{"formula": "zircon-type yttrium orthovanadate", "case": "As_V, 1 out of 8", "xc": "AM05", "remark": "doubtful: it includes the strain energy of another functional's geometry", "substitution energy [eV]": 3.8}
{"formula": "CuBiIn4Se8", "sg": "R3m", "case": "v_In (q = 0) (4-fold site), 28-atom supercell, elemental reference states", "xc": "r²SCAN+D3(BJ)-ATM", "formation energy [eV]": 3.0}
{"formula": "TiCuSb", "sg": "I4/mmm", "case": "(001)-oriented surface, slab thickness = 6.7 Å", "xc": "vdW-DF2", "work function [eV]": 4.3}
{"formula": "Mn4AlFeCo2C8", "sg": "C2", "xc": "DFT-PBEsol", "mean distance from Fe to its 4 nearest neighbours [Å]": 1.829, "mean distance from Al to its 4 nearest neighbours [Å]": 2.004}
{"formula": "InAl4AsSb4", "sg": "R3m", "case": "Mg_In, 1 out of 4", "xc": "DFT-PBEsol", "remark": "doubtful: the moment doesn't fit the electron count, so bands are partly filled on this k-mesh", "theoretical gap between filled and empty levels [eV]": 0.000}
{"formula": "Bi3Te2S", "sg": "P-3m1", "xc": "SCAN0", "remark": "doubtful", "theoretical widest gap near the Fermi level [eV]": 0.314, "theoretical gap between filled and empty levels [eV]": 0.314}
{"formula": "IrRh2Ni2Al5", "sg": "R3m", "xc": "DFT-r2SCAN", "formation energy [eV/atom]": -0.9}
{"formula": "LaCu3Ge2", "sg": "P63/mmc", "case": "Si_Ge, 1 out of 12", "xc": "r²SCAN+D3(BJ)-ATM", "substitution energy [eV]": 0.0}
{"formula": "stannous chloride (SnCl2)", "sg": "C2/m", "case": "v_Sn (q = 0) (6-fold site), cell size N_atoms = 27", "xc": "DFT-HSE06", "remark": "doubtful", "theoretical widest gap near the Fermi level [eV]": 2.018, "measured": "undoped SnCl2 (Pnma): band gap = 3.9 eV"}
{"formula": "MoVSe2Te2", "sg": "P3m1", "case": "Cr_V, 1 out of 4", "xc": "DFT-r2SCAN", "density of states within about 0.4 eV of the Fermi level [states/eV per atom]": 0.224, "spin polarisation near the Fermi level [%]": 51.46, "net spin moment of the cell [μB]": 5.005, "largest spin moment on one atom [μB]": 2.613}
{"formula": "LuPb2", "sg": "I4/mmm", "case": "(100) surface, 5.8 Å film", "xc": "DFT-HSE06", "remark": "doubtful: it includes the strain energy of another functional's geometry", "surface energy [J/m2]": 0.7}
{"formula": "ordered HgSe0.5Te0.5", "sg": "Pmn21", "case": "(100)-oriented surface, slab thickness = 6.7 Å", "xc": "DFT-r2SCAN", "theoretical band gap [eV]": 1.0}
{"formula": "Ga8P3As2Sb3", "sg": "P3m1", "xc": "DFT-HSE06", "theoretical gap between filled and empty levels [eV]": 0.022}
{"formula": "TaGeTe4", "sg": "Cmc21", "xc": "rVV10", "volume [Å³/atom]": 29}
{"formula": "HfZr2S2Te3Se", "sg": "Cm", "xc": "MACE-MPA-0 (machine-learned potential)", "remark": "doubtful: it includes the strain energy of another functional's geometry", "formation energy [eV/atom]": -1.2}
{"formula": "BaPtZn", "sg": "P63/mmc", "case": "v_Zn (q = 0), cell size N_atoms = 24", "xc": "DFT-PBEsol", "remark": "doubtful", "density of states within about 0.4 eV of the Fermi level [states/eV per atom]": 0.409}